We ran PBEsol ΔSCF on r2SCAN+rVV10 geometries on a C atom (bonded to 3 H and C) of intact adsorbed AlH3(NEtMe2) on bare Cu(111) (coverage 1.14 per nm²) (remark: its lab check passed, but had no case like this; at best metastable, as a reacted form is lower; the hole is probably overscreened in this small cell; a charge-transfer final state, so the main line may lie higher) and found that its C 1s binding energy (referenced to the Fermi level, calibrated to one measured line) is 285.91 eV. When a C atom (bonded to 2 H, N and C) of intact adsorbed AlH3(NEtMe2) on hydroxylated α-Al2O3(0001), with 15.3 bridging OH per nm² (coverage 0.73 per nm²) is calculated with r2SCAN ΔSCF on r2SCAN+rVV10 geometries (remark: its lab check passed, but had no case like this), the binding energy E$_b$ of the carbon 1s level with respect to the vacuum level of the surface without adsorbates (calibrated to one measured line) is 290.89 eV. When a C atom (in C9H17HfN2; bonded to 3 H and N; one of 4 alike) of reacted HfCp(NMe2)3 (split into C9H17HfN2 (on Ge) and C2H6N (on Si)) on clean, dimerized Si$_{0.5}$Ge$_{0.5}$(100) with p(2x2) dimer buckling (areal coverage of 0.82 per square nanometer) is calculated with r2SCAN ΔSCF on r2SCAN+rVV10 geometries (remark: its lab check passed, but had no case like this; one random arrangement of the alloy; other products may be lower), the binding energy E$_b$ of the carbon 1s level with respect to the vacuum level of the surface without adsorbates (calibrated to one measured line) is 291.12 eV. We ran PBEsol ΔSCF on r2SCAN+rVV10 geometries on a C atom (in C7H12HfNO; bonded to 3 H and N; one of 2 alike) of the adsorbed product of the step O-Hf(C5H5)(NMe2)2* + H2O → O-Hf(C5H5)(NMe2)(OH)* + HNMe2 (earlier: HfCp(NMe2)3 binds at O-H and loses NMe2 as HNMe2) on surface-hydroxylated m-ZrO$_2$(001) (7.5 OH_br/nm²) (areal coverage of 0.93 per square nanometer) (remark: its lab check passed, but had no case like this; the product may have lower forms) and found that its binding energy E$_b$ of the carbon 1s level with respect to the vacuum level of the surface without adsorbates (calibrated to one measured line) is 290.23 eV. We ran PBEsol ΔSCF on r2SCAN+rVV10 geometries on a C atom (in C4F4; bonded to 2 F and C, and to O of the surface) of reacted hexafluorobutadiene (split into C4F4 (on Hf and O) and 2 × F (on Hf)) on bare monoclinic HfO2(001) (coverage 0.95 per nm²) (remark: its lab check passed, but had no case like this; the surface is metastable, as it has a lower form; other products may be lower; less sure, as electrons probably drifted into a level that the hole pulls down) and found that its binding energy E$_b$ of the carbon 1s level with respect to the vacuum level of the surface without adsorbates (calibrated to one measured line) is 296.31 eV. We ran HSE06 ΔSCF on r2SCAN+rVV10 geometries on a C atom (bonded to 2 H, C and Al; one of 2 alike) of intact adsorbed AlEt3 on bare GaN(10-10) (coverage 1.01 per nm²) (remark: its lab check passed, but had no case like this; at best metastable, as a reacted form is lower) and found that its binding energy E$_b$ of the carbon 1s level with respect to the vacuum level of the surface without adsorbates (calibrated to one measured line) is 288.54 eV. We ran RPBE ΔSCF on r2SCAN+rVV10 geometries on a C atom (bonded to 3 H and N; one of 6 alike) of intact adsorbed ZrCp(NMe2)3 on bare W(110) (coverage 0.88 per nm²) (remark: its lab check passed, but had no case like this; partly dissociated, with a bond stretched by over 18%) and found that its C 1s binding energy (referenced to the Fermi level, calibrated to one measured line) is 285.52 eV. We ran RPBE ΔSCF on r2SCAN+rVV10 geometries on a C atom (bonded to H, O and 2 C; C-O 1.43 Å, C-C 1.51 to 1.52 Å; one of 3 alike) of intact adsorbed Hf(OiPr)4 on clean Ru(0001) (areal coverage of 0.63 per square nanometer) (remark: its lab check passed, but had no case like this) and found that its C 1s binding energy (referenced to the Fermi level, calibrated to one measured line) is 286.22 eV.